Relaxed structures from a DFT study of these cases:
- an N dangling bond (backed by three Ga) with Se in place of the N near the interface of SiO2 on the polar faces of Al0.25Ga0.75N
- an N dangling bond (backed by three Ga) near the interface of SiO2 on the polar faces of Al0.25Ga0.75N

They can include metastable forms and reference structures, such as a clean host or a free molecule. Learned potentials proposed many of the starting structures, and made any amorphous part.

A periodic cell (Al20Ga59H5N74O73SeSi33, charge +1, net moment 1 μB), relaxed in r2SCAN:
265
Lattice="11.4786 0 0 -0.4415 11.4701 0 0.8757 -0.6175 24.9292" pbc="T T T"
Se 4.03 2.531 0.318
N 2.258 8.765 0.398
N 8.481 7.196 0.493
N 6.287 4.948 0.61
N 5.41 7.877 0.638
N 9.4 4.149 0.708
N 3.28 5.71 0.704
N 0.137 6.398 0.697
N 4.582 10.962 0.741
N 1.827 0.27 0.783
N 10.361 1.082 0.846
N 7.26 1.853 0.812
N 0.944 3.351 0.834
N 10.659 9.504 0.821
N 7.689 10.323 0.76
Ga 10.257 7.669 1.24
Ga 4.066 9.191 1.22
Al 0.966 9.964 1.243
Ga 8.055 5.437 1.263
Ga 1.879 7.018 1.264
Ga 7.196 8.514 1.269
Ga 6.749 0.06 1.372
Ga 3.616 0.549 1.436
Al 0.582 1.564 1.384
Ga 9.036 2.349 1.371
Ga 6.032 3.205 1.374
Ga 2.612 4.057 1.443
Ga 11.119 4.676 1.385
Al 5.023 6.154 1.352
Al 9.405 10.82 1.358
N 8.012 5.421 3.232
N 4.992 6.181 3.245
N 1.95 6.972 3.24
N 10.252 7.677 3.21
N 7.132 8.461 3.228
N 4.075 9.167 3.224
N 1.065 9.931 3.172
N 9.402 10.763 3.249
N 6.747 0.067 3.308
N 3.673 0.802 3.328
N 0.604 1.592 3.265
N 8.957 2.376 3.314
N 5.888 3.19 3.296
N 2.779 3.967 3.335
N 11.155 4.656 3.305
Ga 10.737 9.471 3.841
Ga 1.884 0.272 3.897
Ga 10.296 1.081 3.899
Ga 7.188 1.855 3.939
Ga 4.113 2.623 3.9
Ga 0.996 3.371 3.945
Ga 9.367 4.174 3.924
Al 6.298 4.945 3.905
Al 3.249 5.725 3.905
Ga 0.142 6.451 3.891
Ga 8.485 7.202 3.89
Al 5.408 7.952 3.864
Al 2.35 8.72 3.883
Ga 7.636 10.246 3.908
Ga 4.558 10.966 3.929
N 1.905 0.305 5.828
N 10.294 1.085 5.834
N 4.101 2.623 5.841
N 6.302 4.938 5.795
N 3.215 5.725 5.798
N 8.497 7.218 5.838
N 5.395 7.992 5.772
N 2.379 8.706 5.804
N 10.745 9.486 5.79
N 7.165 1.821 5.873
N 0.978 3.408 5.866
N 9.421 4.187 5.863
N 0.168 6.424 5.851
N 7.6 10.282 5.86
N 4.576 10.974 5.883
Ga 8.958 2.37 6.448
Al 1.91 6.952 6.427
Ga 9.407 10.756 6.441
Al 6.746 0.065 6.473
Ga 3.677 0.817 6.466
Ga 0.584 1.592 6.475
Ga 5.875 3.159 6.491
Ga 2.768 3.925 6.452
Al 11.164 4.667 6.452
Ga 8.057 5.434 6.516
Ga 4.995 6.215 6.508
Ga 10.278 7.717 6.455
Ga 7.154 8.481 6.5
Al 4.118 9.22 6.454
Ga 1.026 9.992 6.457
N 11.168 4.642 8.333
N 1.918 6.933 8.323
N 6.744 0.088 8.367
N 3.654 0.866 8.423
N 0.626 1.557 8.41
N 8.959 2.363 8.365
N 5.846 3.205 8.442
N 2.8 3.892 8.387
N 10.257 7.745 8.397
N 4.159 9.203 8.365
N 1.045 10.062 8.417
N 9.418 10.748 8.372
N 8.016 5.418 8.466
N 5.046 6.219 8.5
N 7.116 8.459 8.46
Ga 0.102 6.441 8.942
Ga 2.364 8.73 8.927
Al 1.933 0.344 9.025
Ga 10.286 1.08 8.977
Ga 7.193 1.886 9.029
Al 4.103 2.653 8.957
Ga 1.018 3.371 9.04
Ga 9.401 4.143 9.025
Ga 3.26 5.659 9.047
Ga 7.64 10.262 9.004
Ga 4.549 11.016 9.019
Ga 8.496 7.215 9.108
Ga 10.747 9.512 9.068
Al 6.306 4.927 9.152
Al 5.407 7.984 9.161
N 4.079 2.698 10.801
N 10.286 1.102 10.878
N 9.423 4.088 10.937
N 0.138 6.472 10.859
N 2.344 8.667 10.87
N 7.677 10.275 10.918
N 1.964 0.361 10.974
N 7.249 1.897 10.973
N 0.987 3.293 10.985
N 3.192 5.701 11.035
N 8.521 7.223 11.047
N 4.521 11 11.009
N 6.306 4.916 11.117
N 5.333 8.061 11.147
N 10.794 9.559 11.061
Al 1.856 6.929 11.21
Ga 6.78 0.1 11.53
Ga 3.771 0.957 11.452
Ga 11.188 4.657 11.53
Ga 1.138 10.026 11.519
Al 0.536 1.526 11.554
Al 9.012 2.353 11.566
Ga 5.821 3.065 11.614
Ga 9.412 10.82 11.553
Ga 2.739 3.869 11.682
Ga 8.158 5.392 11.691
Ga 10.312 7.719 11.743
Ga 7.208 8.525 11.693
Al 3.936 9.314 11.69
Ga 4.967 6.205 11.829
O 5.166 2.035 13.087
O 2.788 9.689 13.145
O 11.723 0.948 13.174
H 2.796 3.766 13.202
O 6.932 -0.103 13.297
O 9.319 2.137 13.258
O 11.423 5.157 13.256
H 10.536 7.853 13.252
O 8.736 5.275 13.399
O 7.553 8.899 13.456
O 4.978 6.107 13.661
O 9.096 11.041 13.723
Si 10.313 1.088 13.966
Si 7.517 10.394 14.043
Si 10.13 5.259 14.208
Si 5.299 2.314 14.694
Si 3.057 9.315 14.749
O 6.457 3.472 14.838
O 3.311 7.733 14.825
Si 4.191 6.385 15.046
O 4.419 10.108 15.03
O 3.815 2.726 15.196
O 10.231 4.022 15.24
O 10.153 6.579 15.19
O 3.067 5.236 15.325
O 10.667 1.473 15.494
O 5.729 1.063 15.619
O 6.979 10.474 15.576
O 1.232 3.229 15.715
O 1.877 9.67 15.807
Si 2.764 3.743 15.877
Si 5.455 10.96 15.921
Si 11.136 2.959 16.022
O 7.839 5.618 15.961
Si 7.212 4.101 16.135
Si 9.026 6.717 16.325
O 5.143 6.575 16.39
O 8.696 8.315 16.547
O 10.913 9.805 16.688
O 8.231 3.029 16.789
O 6.035 4.281 17.242
Si 0.973 9.521 17.159
Si 9.475 9.472 17.392
O 5.037 10.626 17.449
O 3.056 3.755 17.455
O 10.719 3.066 17.596
Si 5.686 5.781 17.734
O 8.546 10.777 17.711
O 9.564 6.263 17.788
O 1.086 8.042 17.867
Si 9.171 3.003 18.122
O 1.466 10.645 18.256
O 7.011 6.313 18.57
Si 3.181 4.658 18.767
O 4.469 5.646 18.784
O 8.976 1.637 18.944
O 1.884 5.621 18.886
O 9.916 8.996 18.885
Si 5.419 -0.312 18.968
Si 8.543 5.836 18.974
Si 8.49 0.113 19.052
O 4.526 1.047 19.055
O 8.715 4.226 19.098
Si 1.465 7.155 19.192
O 6.917 0.099 19.354
Si 1.695 -0.309 19.795
O 2.764 7.883 19.837
O 3.382 3.524 19.91
O 4.454 9.975 19.982
O 2.229 1.187 20.126
Si 3.668 1.946 20.105
O 11.612 -0.424 20.157
Si 9.997 9.938 20.214
O 9.043 6.552 20.342
O 11.712 7.008 20.254
O 8.662 10.819 20.348
Si 3.246 9.148 20.709
O 2.009 10.177 20.83
Si 10.337 7.233 21.062
O 10.172 8.818 21.345
O 4.595 1.952 21.465
O 7.137 3.198 22.018
O 3.543 8.591 22.212
Si 5.755 2.477 22.421
O 10.306 6.607 22.592
O 1.6 7.115 23.125
O 11.673 4.082 23.256
O 2.769 4.555 23.341
O 7.385 6.244 23.291
O 5.856 8.73 23.286
O 4.223 -0.409 23.381
O 10.125 1.975 23.422
O 5.251 3.828 23.356
O 4.833 6.359 23.4
O 1.612 0.715 23.455
O 6.165 1.314 23.511
Ga 7.306 4.293 23.507
O 9.138 4.605 23.507
Si 2.594 8.286 23.497
O 8.603 8.252 23.531
O 10.056 10.45 23.494
O 7.411 10.789 23.462
Si 9.053 6.653 23.639
Ga 1.218 5.469 23.68
O 1.646 9.604 23.681
Ga 5.577 10.558 23.695
Ga 11.268 0.585 23.789
Si 10.323 3.509 23.841
Si 6.121 7.281 23.796
Si 2.716 -0.373 23.905
Si 4.184 4.956 23.864
Si 8.627 9.838 23.886
H 8.111 1.186 24.717
H 1.869 2.761 24.738
H 11.515 8.954 24.726

A periodic cell (Al20Ga59H5N74O73SeSi33), relaxed in r2SCAN:
265
Lattice="11.4786 0 0 -0.4415 11.4701 0 0.8757 -0.6175 24.9292" pbc="T T T"
Se 4.104 2.703 0.23
N 2.304 8.843 0.44
N 8.556 7.216 0.517
N 9.421 4.193 0.718
N 3.357 5.81 0.724
N 0.207 6.438 0.729
N 5.469 7.991 0.681
N 1.848 0.357 0.831
N 7.284 1.919 0.828
N 6.341 5.05 0.819
N 7.787 10.39 0.794
N 4.627 11.031 0.795
N 10.394 1.158 0.949
N 1.005 3.421 0.882
N 10.75 9.553 0.912
Ga 1.954 7.076 1.282
Ga 10.346 7.714 1.271
Ga 7.249 8.586 1.315
Ga 4.11 9.319 1.252
Al 1.051 10.037 1.311
Ga 6.758 0.111 1.351
Ga 3.715 0.706 1.359
Ga 9.046 2.409 1.424
Ga 6.023 3.244 1.428
Ga 2.732 4.094 1.448
Ga 11.163 4.718 1.393
Ga 8.127 5.483 1.353
Al 5.052 6.272 1.433
Al 9.495 10.88 1.442
Al 0.625 1.655 1.454
N 10.302 7.733 3.245
N 1.123 9.997 3.229
N 6.81 0.127 3.323
N 3.713 0.888 3.317
N 0.646 1.66 3.325
N 11.188 4.712 3.326
N 8.072 5.484 3.301
N 5.031 6.26 3.314
N 1.991 7.036 3.275
N 7.186 8.52 3.265
N 4.118 9.22 3.28
N 9.458 10.818 3.318
N 8.992 2.438 3.364
N 5.928 3.245 3.351
N 2.819 4.044 3.369
Ga 1.953 0.345 3.911
Ga 10.341 1.146 3.939
Ga 4.139 2.686 3.916
Al 6.338 5.005 3.932
Al 3.283 5.788 3.937
Ga 0.19 6.502 3.91
Ga 8.54 7.267 3.932
Al 5.45 8.025 3.908
Al 2.401 8.777 3.921
Ga 10.798 9.525 3.88
Ga 7.679 10.314 3.94
Ga 4.593 11.043 3.9
Ga 7.222 1.905 3.968
Ga 1.048 3.447 3.965
Ga 9.418 4.229 3.969
N 1.946 0.36 5.849
N 6.342 4.993 5.825
N 3.25 5.783 5.833
N 5.442 8.051 5.812
N 2.415 8.758 5.844
N 10.788 9.534 5.83
N 10.333 1.135 5.876
N 7.202 1.87 5.907
N 4.135 2.679 5.868
N 1.012 3.463 5.893
N 9.46 4.235 5.905
N 0.204 6.472 5.88
N 8.541 7.274 5.878
N 7.64 10.334 5.896
N 4.614 11.033 5.885
Al 6.776 0.114 6.488
Ga 3.718 0.867 6.474
Ga 0.629 1.643 6.494
Ga 8.992 2.416 6.473
Ga 5.909 3.21 6.499
Ga 2.801 3.979 6.463
Al 11.203 4.717 6.479
Ga 8.095 5.487 6.537
Ga 5.03 6.27 6.521
Al 1.943 7.004 6.452
Ga 10.323 7.767 6.487
Ga 7.196 8.535 6.529
Al 4.158 9.283 6.464
Ga 1.068 10.052 6.481
Ga 9.448 10.804 6.468
N 1.942 6.977 8.348
N 6.774 0.129 8.389
N 3.685 0.908 8.435
N 0.662 1.596 8.435
N 8.989 2.401 8.392
N 2.823 3.937 8.398
N 11.199 4.687 8.361
N 10.294 7.79 8.434
N 4.194 9.253 8.38
N 1.079 10.114 8.444
N 9.455 10.785 8.405
N 5.877 3.247 8.452
N 8.049 5.464 8.488
N 5.075 6.265 8.513
N 7.15 8.501 8.489
Al 4.128 2.694 8.947
Ga 2.395 8.779 8.931
Ga 10.323 1.12 8.994
Ga 7.219 1.927 9.036
Ga 9.43 4.181 9.035
Ga 3.288 5.7 9.045
Ga 0.132 6.48 8.97
Ga 7.671 10.305 9.02
Ga 4.572 11.066 9.036
Al 1.973 0.389 9.065
Ga 1.046 3.408 9.054
Al 6.333 4.969 9.146
Ga 8.531 7.26 9.129
Ga 10.794 9.557 9.102
Al 5.435 8.027 9.167
N 4.091 2.746 10.78
N 10.309 1.133 10.897
N 9.443 4.115 10.945
N 0.166 6.501 10.897
N 2.373 8.701 10.86
N 7.703 10.306 10.938
N 2.003 0.407 11.015
N 7.261 1.931 10.989
N 1.001 3.321 10.998
N 3.213 5.735 11.029
N 4.541 11.04 11.026
N 6.324 4.945 11.105
N 8.548 7.257 11.071
N 10.84 9.591 11.102
Al 1.89 6.971 11.201
N 5.351 8.091 11.161
Ga 6.801 0.127 11.536
Ga 3.815 1.023 11.533
Ga 11.207 4.682 11.539
Al 0.56 1.55 11.582
Al 9.027 2.382 11.574
Ga 5.822 3.096 11.578
Ga 1.192 10.067 11.604
Ga 9.443 10.844 11.555
Ga 2.758 3.906 11.661
Ga 8.167 5.418 11.672
Ga 7.226 8.554 11.703
Al 3.952 9.352 11.655
Ga 4.982 6.224 11.812
Ga 10.343 7.754 11.771
O 5.033 1.953 13.015
O 2.621 9.775 13.096
O 11.714 0.954 13.197
H 2.806 3.8 13.179
O 6.957 -0.035 13.307
O 9.31 2.131 13.266
O 11.378 5.115 13.289
H 10.547 7.86 13.286
O 8.678 5.235 13.391
O 7.51 8.925 13.475
O 4.981 5.999 13.636
O 9.086 11.032 13.764
Si 10.293 1.075 13.975
Si 7.492 10.42 14.062
Si 10.066 5.212 14.205
O 3.249 7.676 14.533
Si 5.152 2.258 14.625
Si 2.99 9.261 14.642
O 6.327 3.404 14.741
O 4.4 10.014 14.808
Si 4.105 6.345 14.944
O 3.676 2.704 15.116
O 10.116 3.982 15.247
O 2.956 5.225 15.242
O 10.072 6.525 15.192
O 5.556 1.002 15.538
O 10.61 1.438 15.515
O 6.883 10.48 15.576
O 1.109 3.236 15.711
Si 2.649 3.738 15.814
O 1.906 9.503 15.811
Si 5.318 10.897 15.814
O 7.7 5.579 15.874
Si 11.025 2.935 16.038
Si 7.062 4.068 16.037
O 4.983 6.598 16.327
Si 8.902 6.64 16.282
O 8.588 8.238 16.497
O 10.923 9.541 16.575
O 8.069 2.998 16.71
O 5.86 4.274 17.111
Si 0.962 9.308 17.13
Si 9.476 9.348 17.293
O 4.722 10.533 17.255
O 2.964 3.751 17.377
O 8.679 10.741 17.548
O 10.547 3.022 17.599
Si 5.526 5.766 17.648
O 9.401 6.152 17.749
O 1.088 7.85 17.874
Si 8.978 2.934 18.061
O 1.365 10.459 18.211
O 6.856 6.269 18.482
Si 3.104 4.562 18.743
O 4.333 5.624 18.721
O 8.736 1.544 18.832
O 9.861 8.875 18.802
Si 4.839 10.881 18.839
Si 8.414 -0.029 18.851
Si 8.357 5.75 18.922
O 6.852 -0.276 18.965
O 1.782 5.463 18.986
O 4.449 0.795 19.103
O 8.491 4.133 19.056
Si 1.328 6.992 19.259
O 4.278 9.507 19.539
Si 1.627 -0.417 19.717
O 2.011 1.149 19.834
O 3.404 3.371 19.784
Si 3.508 1.777 20.014
O 2.469 7.739 20.107
Si 9.9 9.808 20.136
O 11.472 6.824 20.179
O 8.581 10.729 20.187
O 11.137 10.834 20.172
O 8.822 6.45 20.305
Si 3.208 9.058 20.686
O 2.128 10.271 20.774
Si 10.135 7.092 21.019
O 9.974 8.688 21.282
O 5.162 10.909 21.406
O 4.136 1.741 21.504
O 3.594 8.671 22.236
Si 5.036 0.682 22.294
O 10.158 6.454 22.541
Ga 6.395 10.607 22.748
O 6.383 1.026 23.105
O 8.524 -0.575 23.223
O 1.622 7.184 23.201
O 6.213 8.825 23.204
O 5.531 4.154 23.257
O 11.601 4.214 23.312
O 4.053 -0.015 23.397
O 10.2 1.94 23.428
O 8.931 4.239 23.371
O 2.91 4.649 23.352
O 7.462 6.323 23.419
O 1.566 0.856 23.512
O 4.83 6.613 23.479
Si 2.655 8.347 23.537
O 8.81 8.32 23.574
Ga 1.322 5.485 23.715
Si 9.083 6.756 23.707
O 1.736 9.691 23.699
O 10.5 10.308 23.72
Si 10.291 3.482 23.843
Ga 7.203 4.386 23.818
Si 4.346 5.084 23.846
Si 6.2 7.403 23.842
Ga 11.294 0.608 23.901
Si 2.612 -0.247 23.989
Si 8.99 9.848 23.972
H 8.123 1.28 24.731
H 1.936 2.79 24.787
H 11.602 9.044 24.821

A periodic cell (Al20Ga59H5N74O73SeSi33, charge +2), relaxed in r2SCAN:
265
Lattice="11.4786 0 0 -0.4415 11.4701 0 0.8757 -0.6175 24.9292" pbc="T T T"
Se 4.097 2.506 0.309
N 2.245 8.775 0.392
N 8.469 7.209 0.477
N 6.281 4.946 0.607
N 5.404 7.877 0.619
N 9.394 4.143 0.696
N 3.27 5.747 0.69
N 0.116 6.407 0.682
N 7.678 10.335 0.74
N 4.582 10.914 0.737
N 1.831 0.279 0.769
N 10.366 1.079 0.823
N 7.256 1.855 0.808
N 0.95 3.351 0.797
N 10.649 9.512 0.801
Ga 10.243 7.681 1.24
Al 0.951 9.972 1.238
Ga 8.064 5.449 1.256
Ga 1.844 7.047 1.267
Ga 7.191 8.525 1.267
Ga 4.053 9.154 1.251
Al 9.397 10.824 1.349
Ga 6.744 0.059 1.373
Ga 3.613 0.482 1.425
Al 0.58 1.565 1.374
Ga 9.045 2.344 1.368
Ga 6.09 3.228 1.425
Ga 2.546 4.149 1.407
Ga 11.104 4.683 1.372
Al 5.025 6.161 1.35
N 0.607 1.594 3.248
N 8.017 5.425 3.219
N 4.998 6.183 3.236
N 1.947 6.971 3.23
N 10.251 7.682 3.202
N 7.13 8.465 3.219
N 4.072 9.163 3.229
N 1.066 9.935 3.159
N 9.4 10.766 3.236
N 6.745 0.07 3.3
N 3.68 0.811 3.295
N 8.962 2.375 3.304
N 5.902 3.195 3.314
N 2.8 3.955 3.267
N 11.163 4.655 3.287
Ga 10.736 9.477 3.844
Ga 1.886 0.276 3.894
Ga 10.299 1.08 3.901
Ga 4.126 2.62 3.902
Ga 1 3.366 3.933
Ga 9.373 4.174 3.923
Al 6.308 4.956 3.918
Al 3.256 5.726 3.894
Ga 0.137 6.453 3.893
Ga 8.486 7.207 3.893
Al 5.412 7.954 3.874
Al 2.344 8.721 3.89
Ga 7.638 10.248 3.913
Ga 4.562 10.968 3.936
Ga 7.202 1.849 3.953
N 1.913 0.307 5.816
N 10.302 1.086 5.829
N 4.105 2.625 5.829
N 0.988 3.411 5.848
N 6.309 4.942 5.797
N 3.218 5.721 5.78
N 0.17 6.425 5.843
N 8.502 7.221 5.833
N 5.398 7.993 5.772
N 2.381 8.707 5.8
N 10.75 9.49 5.785
N 7.172 1.821 5.876
N 9.427 4.188 5.854
N 7.604 10.284 5.856
N 4.579 10.977 5.877
Al 1.914 6.951 6.426
Ga 9.412 10.758 6.448
Al 6.751 0.065 6.482
Ga 3.681 0.819 6.473
Ga 0.592 1.593 6.477
Ga 8.967 2.371 6.456
Ga 5.883 3.162 6.496
Ga 2.773 3.927 6.456
Al 11.171 4.668 6.451
Ga 8.065 5.437 6.523
Ga 4.997 6.216 6.515
Ga 10.283 7.721 6.461
Ga 7.159 8.482 6.508
Al 4.121 9.221 6.46
Ga 1.031 9.995 6.464
N 11.177 4.642 8.327
N 1.925 6.934 8.316
N 6.75 0.088 8.369
N 3.661 0.869 8.42
N 0.636 1.557 8.407
N 8.967 2.363 8.366
N 5.853 3.205 8.439
N 2.807 3.893 8.383
N 10.266 7.748 8.397
N 4.165 9.206 8.366
N 1.054 10.066 8.417
N 9.426 10.749 8.373
N 8.025 5.42 8.465
N 5.05 6.22 8.498
N 7.123 8.46 8.461
Ga 0.112 6.441 8.946
Ga 2.369 8.73 8.935
Al 1.944 0.346 9.039
Ga 10.295 1.08 8.985
Ga 7.2 1.886 9.036
Al 4.109 2.654 8.962
Ga 1.024 3.371 9.046
Ga 9.41 4.144 9.029
Ga 7.648 10.264 9.013
Ga 4.554 11.019 9.031
Ga 3.264 5.662 9.053
Ga 8.505 7.217 9.115
Ga 10.758 9.516 9.08
Al 6.313 4.929 9.155
Al 5.413 7.987 9.167
N 4.086 2.703 10.8
N 10.296 1.102 10.882
N 9.431 4.089 10.937
N 0.146 6.472 10.86
N 2.352 8.666 10.873
N 7.688 10.276 10.924
N 1.981 0.366 10.984
N 7.256 1.898 10.977
N 0.994 3.293 10.985
N 3.198 5.703 11.034
N 8.53 7.225 11.05
N 4.53 11.004 11.014
N 6.314 4.917 11.116
N 5.341 8.061 11.149
N 10.809 9.563 11.069
Al 1.863 6.93 11.225
Ga 6.79 0.099 11.537
Ga 3.791 0.969 11.488
Ga 11.196 4.657 11.534
Ga 1.156 10.031 11.545
Al 0.547 1.525 11.563
Al 9.021 2.354 11.571
Ga 5.826 3.066 11.615
Ga 9.424 10.82 11.566
Ga 2.746 3.871 11.685
Ga 8.166 5.393 11.694
Ga 10.322 7.722 11.748
Ga 7.216 8.525 11.699
Al 3.944 9.316 11.689
Ga 4.973 6.204 11.832
O 5.145 2.013 13.078
O 2.775 9.704 13.14
O 11.729 0.941 13.178
H 2.799 3.767 13.205
O 6.94 -0.1 13.304
O 9.329 2.134 13.261
O 11.431 5.154 13.259
H 10.55 7.852 13.257
O 8.744 5.269 13.399
O 7.556 8.898 13.461
O 4.98 6.08 13.662
O 9.102 11.037 13.727
Si 10.32 1.085 13.972
Si 7.521 10.392 14.05
Si 10.137 5.253 14.21
Si 5.29 2.299 14.688
Si 3.055 9.304 14.739
O 6.457 3.449 14.824
O 3.305 7.719 14.782
Si 4.189 6.378 15.04
O 4.426 10.082 15.021
O 3.811 2.723 15.194
O 10.233 4.015 15.241
O 10.157 6.573 15.191
O 3.07 5.231 15.348
O 10.671 1.467 15.501
O 5.712 1.047 15.614
O 6.979 10.471 15.583
O 1.232 3.227 15.728
O 1.889 9.649 15.813
Si 2.765 3.735 15.888
Si 5.45 10.946 15.915
Si 11.136 2.955 16.028
O 7.838 5.608 15.954
Si 7.207 4.091 16.12
Si 9.026 6.705 16.322
O 5.139 6.59 16.384
O 8.697 8.303 16.551
O 10.925 9.779 16.692
O 8.222 3.023 16.79
O 6.022 4.282 17.218
Si 0.984 9.498 17.161
Si 9.485 9.455 17.392
O 5.019 10.62 17.445
O 3.058 3.728 17.469
O 10.712 3.063 17.601
Si 5.686 5.784 17.716
O 8.568 10.768 17.711
O 9.562 6.247 17.786
O 1.102 8.024 17.879
Si 9.163 2.996 18.12
O 1.476 10.626 18.259
O 7.009 6.307 18.563
Si 3.196 4.646 18.769
O 4.473 5.644 18.775
O 8.969 1.63 18.946
O 1.895 5.6 18.909
O 9.923 8.98 18.89
Si 5.431 -0.335 18.967
Si 8.502 0.101 19.047
Si 8.537 5.824 18.967
O 4.547 1.029 19.1
O 8.702 4.214 19.104
Si 1.468 7.133 19.202
O 6.929 0.067 19.347
Si 1.699 -0.314 19.788
O 3.426 3.519 19.925
O 2.751 7.866 19.877
O 4.472 9.947 19.981
O 2.215 1.194 20.107
Si 3.659 1.934 20.107
O 11.623 -0.441 20.167
Si 10.002 9.925 20.214
O 9.033 6.539 20.344
O 11.708 6.981 20.258
O 8.672 10.813 20.351
Si 3.252 9.146 20.708
O 2.038 10.201 20.836
Si 10.33 7.223 21.049
O 10.176 8.805 21.348
O 4.543 1.924 21.522
O 7.1 3.11 22.095
O 3.554 8.622 22.232
Si 5.64 2.571 22.454
O 10.296 6.608 22.596
O 1.572 7.143 23.112
O 5.914 8.683 23.187
O 5.186 3.907 23.346
O 11.671 4.067 23.251
O 2.722 4.599 23.346
O 7.384 6.227 23.286
O 4.261 -0.367 23.408
O 1.626 0.73 23.443
O 10.119 1.961 23.413
O 4.796 6.409 23.387
O 9.998 10.485 23.449
Ga 7.328 4.275 23.525
O 9.136 4.574 23.485
Si 2.58 8.295 23.488
O 8.574 8.279 23.511
O 7.335 10.831 23.486
Si 9.041 6.694 23.629
Ga 1.157 5.501 23.657
O 1.654 9.627 23.668
Ga 5.541 10.397 23.705
Ga 11.273 0.582 23.764
O 5.941 1.551 23.773
Si 10.318 3.493 23.827
Si 6.126 7.259 23.78
Si 2.726 -0.359 23.894
Si 4.127 5.027 23.855
Si 8.582 9.87 23.867
H 8.124 1.192 24.713
H 1.849 2.767 24.7
H 11.504 8.954 24.706
